Calculated properties

Compound & Symmetry & Theory & Width of the clear window above the lowest plasmon [eV] & Width of the hyperbolic range of photon energy [eV] & Chroma C* & Lightness L* & Redness a* & Yellowness b* \\
\hline
Ho$_{5}$S$_{7}$ & C2/m & r2SCAN meta-GGA & 0.21 & 0.60 & 9 & 46 & 1 & -9 \\
AlB2-type YB$_{2}$ & P6/mmm & r2SCAN meta-GGA & 0.00 & 0.00 & 6 & 65 & 0.00 & 6 \\
NiSbO$_{4}$ & Cmmm & r2SCAN meta-GGA & 0.20 & 0.70 & 3 & 49 & 1 & 3 \\
Sr$_{6}$Nb$_{7}$O$_{21}$ & R$\bar{3}$ & r2SCAN+rVV10 & 2.57 & 0.00 & 74 & 39 & 69 & 27 \\
LaB$_{2}$C$_{2}$ & P4/mbm & r2SCAN meta-GGA & 0.00 & 0.00 & 7 & 56 & 7 & 0.0 \\
Cs$_{12}$K$_{3}$Au$_{4}$ & Im$\bar{3}$m & r2SCAN meta-GGA & 0.10 & 0.00 & 42 & 51 & 26 & 33 \\
Sr$_{4}$Nb$_{3}$O$_{10}$ & I4/mmm & r2SCAN meta-GGA & 2.73 & 0.18 & 68 & 38 & 63 & 27 \\
TlHo$_3$N & No. 221 & r2SCAN meta-GGA & 0.25 & 0.00 & 7 & 79 & 2 & 7 \\
KBaCu$_{2}$Te$_{4}$ & I4mm & r2SCAN+rVV10 & 0.22 & 1.63 & 35 & 53 & 33 & -8 \\
CaSc3AsSe3 & Pm-3m & r2SCAN meta-GGA & 0.00 & 0.00 & 12 & 50.8 & -5 & -11 \\
MgTi3N4 & R-3m & r2SCAN meta-GGA & 0.00 & 0.40 & 15 & 50 & 14 & -5 \\
Sc$_{3}$Se$_{4}$ & C2/m & r2SCAN+rVV10 & 0.00 & 0.00 & 8 & 60 & -4 & -8 \\
IrWO6 & P21/c & r2SCAN meta-GGA & 0.00 & 0.10 & 8 & 60 & -8 & 3 \\
ScHfPd$_{6}$ & P4/mmm & r2SCAN meta-GGA & 0.00 & 0.00 & 6 & 82 & -1 & -6 \\
Ba$_{3}$O & P6$_{3}$/mcm & r2SCAN meta-GGA & 0.00 & 0.00 & 14 & 62 & 8 & 12 \\
α-WSi$_{2}$ & - & r2SCAN meta-GGA & 0.47 & 0.00 & 6 & 74 & 0.00 & -6 \\